Relaxed structures from a DFT study of CH3 adsorbed on Ru(0001) precovered with 5.9 C2H5 per nm²

They can include metastable forms and reference structures, such as a clean host or a free molecule. Learned potentials proposed many of the starting structures, and made any amorphous part.

A slab (C13H33Ru64), relaxed in rev-vdW-DF2 with the first 32 atoms held:
110
Lattice="10.8425 0 0 -5.4212 9.3898 0 0 0 25" pbc="T T F"
Ru 0 1.565 6
Ru 2.711 1.565 6
Ru 5.421 1.565 6
Ru 8.132 1.565 6
Ru -1.355 3.912 6
Ru 1.355 3.912 6
Ru 4.066 3.912 6
Ru 6.777 3.912 6
Ru -2.711 6.26 6
Ru 0 6.26 6
Ru 2.711 6.26 6
Ru 5.421 6.26 6
Ru -4.066 8.607 6
Ru -1.355 8.607 6
Ru 1.355 8.607 6
Ru 4.066 8.607 6
Ru 1.355 0.783 8.138
Ru 4.066 0.783 8.138
Ru 6.777 0.783 8.138
Ru 9.487 0.783 8.138
Ru 0 3.13 8.138
Ru 2.711 3.13 8.138
Ru 5.421 3.13 8.138
Ru 8.132 3.13 8.138
Ru -1.355 5.477 8.138
Ru 1.355 5.477 8.138
Ru 4.066 5.477 8.138
Ru 6.777 5.477 8.138
Ru -2.711 7.825 8.138
Ru 0 7.825 8.138
Ru 2.711 7.825 8.138
Ru 5.421 7.825 8.138
Ru 0.008 1.579 10.246
Ru 5.434 6.256 10.224
Ru 4.074 8.599 10.237
Ru 5.434 1.55 10.263
Ru 8.133 1.549 10.267
Ru 2.699 1.573 10.277
Ru -1.334 3.91 10.288
Ru 1.348 3.897 10.277
Ru 4.081 3.926 10.272
Ru 6.78 3.926 10.266
Ru 2.722 6.25 10.264
Ru -2.71 6.256 10.288
Ru -0.006 6.259 10.3
Ru -4.061 8.613 10.265
Ru -1.33 8.598 10.268
Ru 1.339 8.589 10.253
Ru 9.529 0.715 12.307
Ru 4.088 0.804 12.297
Ru 6.796 0.825 12.348
Ru 5.439 3.118 12.299
Ru 8.14 3.072 12.303
Ru 2.754 3.168 12.331
Ru 1.362 5.492 12.316
Ru 2.745 7.843 12.306
Ru 5.393 7.793 12.312
Ru -2.725 7.876 12.328
Ru 1.395 0.745 12.357
Ru 0.007 3.099 12.409
Ru 4.049 5.432 12.353
Ru -1.389 5.503 12.355
Ru 6.82 5.459 12.374
Ru 0.018 7.843 12.418
C 4.111 8.537 14.029
H 8.169 2.348 14.233
H -2.843 8.279 14.223
C -3.351 9.319 14.236
C 7.251 1.68 14.276
H 3.091 3.539 14.27
C 3.443 4.633 14.263
C 7.762 5.243 14.301
H -2.021 5.665 14.312
H 9.635 0.178 14.444
H 3.87 1.169 14.539
H 1.526 5.726 14.535
H 4.947 7.931 14.464
H 3.178 8.112 14.464
H 5.626 3.13 14.62
C 0.081 3.258 14.586
H 7.907 4.19 14.575
C 0.22 8.067 14.592
H 1.161 3.377 14.726
H 7.661 0.799 14.797
H -0.366 4.245 14.783
H 4.393 4.54 14.812
H 1.299 7.967 14.779
H -4.276 9.093 14.789
H -0.002 9.127 14.761
C 2.975 0.809 15.09
C 2.452 5.441 15.088
C 6.221 2.365 15.163
H -3.959 6.988 15.34
H 2.436 1.712 15.411
H 2.911 6.381 15.423
C 7.022 5.908 15.469
H 0.065 1.291 15.563
H 5.513 1.643 15.588
H 6.021 5.464 15.584
H -0.329 6.16 15.555
C -0.525 7.24 15.634
H -1.613 7.38 15.586
H 9.357 2.147 15.69
C -0.396 2.284 15.66
H 3.346 0.286 15.991
H 6.694 2.899 16.008
H 2.102 4.897 15.985
H -3.279 5.748 16.42
H -0.106 2.668 16.658
H -0.21 7.546 16.651

A slab (C13H33Ru64), relaxed in rev-vdW-DF2 with the first 32 atoms held:
110
Lattice="10.8425 0 0 -5.4212 9.3898 0 0 0 25" pbc="T T F"
Ru 0 1.565 6
Ru 2.711 1.565 6
Ru 5.421 1.565 6
Ru 8.132 1.565 6
Ru -1.355 3.912 6
Ru 1.355 3.912 6
Ru 4.066 3.912 6
Ru 6.777 3.912 6
Ru -2.711 6.26 6
Ru 0 6.26 6
Ru 2.711 6.26 6
Ru 5.421 6.26 6
Ru -4.066 8.607 6
Ru -1.355 8.607 6
Ru 1.355 8.607 6
Ru 4.066 8.607 6
Ru 1.355 0.783 8.138
Ru 4.066 0.783 8.138
Ru 6.777 0.783 8.138
Ru 9.487 0.783 8.138
Ru 0 3.13 8.138
Ru 2.711 3.13 8.138
Ru 5.421 3.13 8.138
Ru 8.132 3.13 8.138
Ru -1.355 5.477 8.138
Ru 1.355 5.477 8.138
Ru 4.066 5.477 8.138
Ru 6.777 5.477 8.138
Ru -2.711 7.825 8.138
Ru 0 7.825 8.138
Ru 2.711 7.825 8.138
Ru 5.421 7.825 8.138
Ru 5.424 1.567 10.239
Ru 1.344 3.907 10.232
Ru 0.009 1.569 10.262
Ru 2.72 1.564 10.269
Ru 8.114 1.553 10.253
Ru -1.331 3.918 10.275
Ru 4.078 3.909 10.27
Ru 6.763 3.906 10.285
Ru -2.699 6.243 10.295
Ru -0.016 6.252 10.265
Ru 2.733 6.258 10.264
Ru 5.421 6.253 10.263
Ru -4.087 8.59 10.265
Ru -1.346 8.615 10.269
Ru 1.354 8.626 10.254
Ru 4.086 8.577 10.282
Ru 1.372 0.782 12.309
Ru 9.497 0.786 12.288
Ru 2.699 3.146 12.32
Ru 8.128 3.124 12.293
Ru 1.336 5.446 12.298
Ru 6.76 5.478 12.328
Ru -2.71 7.837 12.307
Ru -0.002 7.83 12.318
Ru 2.69 7.843 12.315
Ru 6.744 0.711 12.37
Ru 3.996 0.754 12.358
Ru -0.071 3.068 12.365
Ru 5.453 3.112 12.371
Ru 3.971 5.435 12.389
Ru -1.4 5.48 12.401
Ru 5.396 7.795 12.422
C 2.821 0.152 14.073
C -1.078 2.297 14.123
C 2.709 4.77 14.05
H 1.568 5.094 14.1
H 2.198 7.901 14.144
C 1.402 8.75 14.084
H 1.715 0.507 14.151
H 9.544 1.168 14.195
H 2.592 3.609 14.172
H 0.438 8.133 14.226
H -2.728 8.408 14.211
H 8.746 2.726 14.333
C 5.876 3.303 14.461
C -2.001 5.515 14.479
H -3.053 5.864 14.536
C 5.183 8.032 14.595
H 6.752 2.739 14.81
H 6.012 4.352 14.768
H -2.041 4.473 14.815
H 4.11 7.857 14.769
H 5.342 9.105 14.791
H 4.985 2.902 14.969
H 0.757 2.09 15.305
H -1.206 7.392 15.308
C 7.033 0.045 15.446
C 3.373 0.631 15.424
C -0.221 2.588 15.369
H 8.055 0.445 15.514
H 3.361 1.729 15.475
H -0.038 3.668 15.469
C 3.147 5.194 15.462
H -0.115 6.011 15.476
H 5.894 6.161 15.507
C -1.176 6.309 15.493
H 4.406 0.299 15.575
H 6.339 0.881 15.594
H 3.14 6.289 15.555
C 5.972 7.248 15.638
H -3.801 7.502 15.642
H 4.159 4.84 15.69
H 2.464 4.786 16.229
H 2.767 0.245 16.265
H -0.721 2.245 16.293
H 1.476 8.722 16.279
H -1.554 6.143 16.52
H 5.591 7.476 16.652

A slab (C13H33Ru64), relaxed in rev-vdW-DF2 with the first 32 atoms held:
110
Lattice="10.8425 0 0 -5.4212 9.3898 0 0 0 25" pbc="T T F"
Ru 0 1.565 6
Ru 2.711 1.565 6
Ru 5.421 1.565 6
Ru 8.132 1.565 6
Ru -1.355 3.912 6
Ru 1.355 3.912 6
Ru 4.066 3.912 6
Ru 6.777 3.912 6
Ru -2.711 6.26 6
Ru 0 6.26 6
Ru 2.711 6.26 6
Ru 5.421 6.26 6
Ru -4.066 8.607 6
Ru -1.355 8.607 6
Ru 1.355 8.607 6
Ru 4.066 8.607 6
Ru 1.355 0.783 8.138
Ru 4.066 0.783 8.138
Ru 6.777 0.783 8.138
Ru 9.487 0.783 8.138
Ru 0 3.13 8.138
Ru 2.711 3.13 8.138
Ru 5.421 3.13 8.138
Ru 8.132 3.13 8.138
Ru -1.355 5.477 8.138
Ru 1.355 5.477 8.138
Ru 4.066 5.477 8.138
Ru 6.777 5.477 8.138
Ru -2.711 7.825 8.138
Ru 0 7.825 8.138
Ru 2.711 7.825 8.138
Ru 5.421 7.825 8.138
Ru -2.715 6.239 10.244
Ru 5.438 6.255 10.236
Ru 1.343 8.595 10.25
Ru 4.072 8.603 10.246
Ru 5.427 1.544 10.277
Ru 0.007 1.571 10.257
Ru 2.694 1.562 10.28
Ru 8.133 1.557 10.265
Ru -1.336 3.905 10.291
Ru 1.341 3.896 10.265
Ru 4.084 3.928 10.267
Ru 6.772 3.919 10.261
Ru -0.002 6.26 10.284
Ru 2.73 6.265 10.261
Ru -4.069 8.618 10.277
Ru -1.334 8.603 10.277
Ru 9.518 0.742 12.322
Ru 4.027 0.786 12.33
Ru 5.423 3.14 12.313
Ru 8.124 3.094 12.322
Ru 2.73 3.167 12.29
Ru -1.384 5.482 12.325
Ru 1.387 5.498 12.304
Ru -2.727 7.797 12.291
Ru 5.387 7.826 12.338
Ru 2.733 7.864 12.327
Ru 1.408 0.783 12.392
Ru 6.795 0.847 12.351
Ru -0.017 3.116 12.422
Ru 4.036 5.457 12.352
Ru 6.798 5.493 12.361
Ru 0.035 7.855 12.397
C 4.053 8.589 14.031
C 2.961 4.87 14.104
C -2.878 6.152 14.05
H -2.804 7.299 14.15
C 7.106 1.93 14.216
H 2.804 3.741 14.214
H 1.888 5.274 14.197
H -1.758 5.85 14.152
C 2.408 0.876 14.33
H 3.553 0.922 14.293
H 7.901 2.762 14.254
H 5.292 3.211 14.443
H 3.117 8.116 14.437
H 9.532 0.217 14.481
H 4.911 8.005 14.458
H 2.15 1.905 14.622
C -0.101 3.356 14.607
C 0.031 8.104 14.57
H 7.609 1.133 14.789
H 0.934 3.64 14.841
H -0.7 4.264 14.773
H -1.027 8.308 14.772
H 0.564 9.043 14.77
C 5.901 2.447 14.996
H 5.219 1.629 15.261
C 3.613 5.262 15.441
C 7.414 5.741 15.425
H 0.088 6.06 15.401
H 0.015 1.367 15.524
H 7.431 4.648 15.527
H 6.378 6.084 15.549
H 3.77 6.346 15.512
H 1.618 6.945 15.53
H -4.359 8.92 15.455
C -3.347 9.344 15.515
H 9.243 2.094 15.616
C -0.525 2.314 15.637
H 4.591 4.78 15.551
C 0.525 7.056 15.561
H -2.649 8.502 15.61
H 6.198 2.958 15.931
H -2.823 6.165 16.247
H 2.983 4.956 16.297
H 2.138 0.516 16.464
H 0.27 7.361 16.595
H -0.305 2.687 16.656

A slab (C13H33Ru64), relaxed in rev-vdW-DF2 with the first 32 atoms held:
110
Lattice="10.8425 0 0 -5.4212 9.3898 0 0 0 25" pbc="T T F"
Ru 0 1.565 6
Ru 2.711 1.565 6
Ru 5.421 1.565 6
Ru 8.132 1.565 6
Ru -1.355 3.912 6
Ru 1.355 3.912 6
Ru 4.066 3.912 6
Ru 6.777 3.912 6
Ru -2.711 6.26 6
Ru 0 6.26 6
Ru 2.711 6.26 6
Ru 5.421 6.26 6
Ru -4.066 8.607 6
Ru -1.355 8.607 6
Ru 1.355 8.607 6
Ru 4.066 8.607 6
Ru 1.355 0.783 8.138
Ru 4.066 0.783 8.138
Ru 6.777 0.783 8.138
Ru 9.487 0.783 8.138
Ru 0 3.13 8.138
Ru 2.711 3.13 8.138
Ru 5.421 3.13 8.138
Ru 8.132 3.13 8.138
Ru -1.355 5.477 8.138
Ru 1.355 5.477 8.138
Ru 4.066 5.477 8.138
Ru 6.777 5.477 8.138
Ru -2.711 7.825 8.138
Ru 0 7.825 8.138
Ru 2.711 7.825 8.138
Ru 5.421 7.825 8.138
Ru 2.695 1.563 10.248
Ru 1.362 8.603 10.223
Ru 4.071 8.604 10.248
Ru 5.429 1.548 10.283
Ru 0.011 1.58 10.257
Ru 8.128 1.558 10.262
Ru -1.346 3.911 10.304
Ru 1.354 3.891 10.26
Ru 4.067 3.901 10.273
Ru 6.773 3.925 10.277
Ru -2.721 6.237 10.269
Ru 0.009 6.27 10.265
Ru 2.712 6.273 10.256
Ru 5.445 6.255 10.278
Ru -4.068 8.607 10.28
Ru -1.325 8.608 10.26
Ru 9.514 0.735 12.315
Ru 4.03 0.796 12.325
Ru 5.406 3.121 12.32
Ru 8.116 3.087 12.321
Ru -1.326 5.505 12.321
Ru 1.362 5.463 12.312
Ru 4.064 5.474 12.302
Ru -2.692 7.819 12.282
Ru -0.033 7.814 12.339
Ru 5.398 7.84 12.337
Ru 2.714 7.867 12.325
Ru 1.423 0.795 12.37
Ru 6.792 0.826 12.361
Ru -0.039 3.105 12.42
Ru 2.709 3.225 12.371
Ru 6.753 5.481 12.416
C 4.051 8.585 14.031
C 2.704 4.627 14.072
H 3.589 5.386 14.136
C -1.021 7.183 14.11
H 3.59 0.541 14.233
H 1.795 5.362 14.154
H -1.207 6.059 14.229
H -2.059 7.612 14.249
C 2.465 0.803 14.275
C 7.115 1.794 14.262
H 7.886 2.637 14.278
H 3.145 8.032 14.419
H 4.941 8.002 14.394
H 5.296 3.053 14.464
H 9.507 0.156 14.58
H 2.481 1.846 14.61
C -0.326 2.824 14.566
C 6.891 5.491 14.605
H -1.068 2.03 14.733
H 7.635 1.011 14.842
H 0.637 2.366 14.818
H 7.355 4.511 14.788
H -3.172 6.228 14.825
C 5.908 2.305 15.034
H -3.668 8.29 15.173
H 5.223 1.486 15.291
H -1.653 4.344 15.426
H 0.056 4.807 15.442
H 0.761 7.129 15.377
C -0.242 7.581 15.375
H -0.104 8.671 15.418
C -3.535 9.351 15.422
C -0.632 3.956 15.542
C 2.729 4.045 15.498
H 3.592 3.385 15.649
H 5 4.927 15.557
C 5.782 5.685 15.632
H 5.297 6.67 15.579
H 0.894 0.354 15.695
H 1.826 3.465 15.707
H 6.196 2.832 15.963
H 2.52 0.022 16.327
H 2.785 4.849 16.252
H -0.769 7.26 16.292
H -0.545 3.594 16.586
H 6.203 5.605 16.653
